First-principles data

Y₂Br₃ (yttrium sesquibromide) in C2/m, No. 12 by r2SCAN+rVV10 → average volume per atom 29 A^3/atom
K₂BaPuF₈ in I4̄m2, No. 119 by r2SCAN+U → energy above the convex hull 1 meV/atom, ρ 4.84 g/cm^3
CeHgV2O8 in I-4m2 by hybrid DFT (HSE06) → computed E_g (direct) 3.19 eV, bandgap calculated with spin–orbit coupling (SOC) 3.01 eV, computed lowest direct bandgap including spin-orbit interaction 3.04 eV
Cs₃TbDy₂Se₆ in C2/m, No. 12 by r2SCAN+rVV10 → hole effective mass along the a axis 0.54 mₑ, effective mass of holes in the b direction 0.55 mₑ, effective hole mass along the ab-plane normal 4.0 mₑ
Cs₃YTh₂S₆ in C2/m, No. 12 by r2SCAN+rVV10 → Bader partial charge averaged over Cs sites 0.73 e, Bader partial charge averaged over Y sites 1.92 e, Bader partial charge averaged over Th sites 2.19 e, Bader partial charge averaged over S sites -1.41 e
Nb₅Rh₆Cu in Immm, No. 71 by DFT (r2SCAN) → reflectance at a wavelength of 450 nm 59 %, reflectance at a wavelength of 550 nm 59 %, reflectance at a wavelength of 633 nm 61 %, reflectance at a wavelength of 650 nm 62 %
K₂MnI₂Br₂ in C2/m, No. 12 by r2SCAN+U+rVV10 → average volume per atom 35 A^3/atom
La₃Ga₄Si₂ in C2/m, No. 12 by DFT (r2SCAN) → elastic constant C46 -2.2 GPa
BaSn2 in P63/mmc by DFT (r2SCAN) → Drude plasma frequency 1.02 eV, rms Fermi velocity ⟨v_F²⟩^(1/2) 3.83 ×10⁵ m/s, resistivity–mean free path product (ρλ) 195 ×10⁻¹⁶ Ω m², ħω_p,min 0.83 eV, max. plasma freq. 1.10 eV, resistivity scaling figure of merit ρλ for the best axis 170 ×10⁻¹⁶ Ω m²
Ba2PdAl2 in R-3m by DFT (r2SCAN) → Bader partial charge averaged over Ba sites 0.72 e, Bader partial charge averaged over Pd sites -2.83 e, Bader partial charge averaged over Al sites 0.72 e
Sr₂Mg₂Sb₃ in C2/m, No. 12 by hybrid DFT (HSE06) → computed E_g (direct) 0.88 eV, bandgap calculated with spin–orbit coupling (SOC) 0.75 eV, computed lowest direct bandgap including spin-orbit interaction 0.83 eV
LaYAsTe in R3m, No. 160 by r2SCAN+rVV10 → DOS at E_F with SOC 0.41 per eV per atom
La8AsP3Se4 in R-3m by r2SCAN+rVV10 → average Bader volume of La 22.9 Å^3, average Bader volume of As 34.0 Å^3, average Bader volume of P 32.4 Å^3, average Bader volume of Se 33.7 Å^3
Tl₂Cr₂TeSe₆ in C2/m, No. 12 by r2SCAN+rVV10 → principal EFG component V_zz at the Tl site -11.1 ×10²¹ V/m², electric field gradient asymmetry η at the thallium nucleus 0.01, principal EFG component V_zz at the Cr site 0.131 ×10²¹ V/m², electric field gradient asymmetry η at the chromium nucleus 0.62, magnitude of C_Q(Cr) 0.476 MHz, highest Cr NQR frequency 0.253 MHz
Ca2PtGe3 in P6/mmm by DFT (r2SCAN) → ε_2 at 0.5 eV excluding the intraband (Drude) term 20, ε_2 at 0.75 eV excluding the intraband (Drude) term 26, ε_2 at 1 eV excluding the intraband (Drude) term 23, ε_2 at 1.25 eV excluding the intraband (Drude) term 15, ε_2 at 1.5 eV excluding the intraband (Drude) term 8.7, ε_2 at 2 eV excluding the intraband (Drude) term 15
Ca₈PdAg₂ in C2/m, No. 12 by DFT (r2SCAN) → real part of the dielectric constant at a wavelength of 633 nm -8.4, optical dielectric constant (imaginary part, 633 nm) 6.9